| Compound | Space group | Method | E_f [eV/atom] |
|---|---|---|---|
| C30H26N8NiO4S6 | P-1 | r²SCAN+rVV10 | -0.02 |
| Cs1 Ge1 Te3 Tl1 | P-1 | r²SCAN+rVV10 | -0.52 |
| Ni3Ir2Cu | Fddd | r2SCAN | 0.04 |
| Cu1 Hf1 Mg1 Pd1 | F-43m | r2SCAN | -0.41 |